DFT results

Sc2ZrNiCu2In3 [Amm2, #38] by DFT-r2SCAN (remark: metallic, and in good metals electrons carry most of the heat) → Pugh's ductility index (B/G) 2.12, longitudinal elastic wave velocity (vl) 4.91 km/s, shear sound velocity 2.64 km/s, vm 2.95 km/s, TD 334 K, κL,min 0.82 W/mK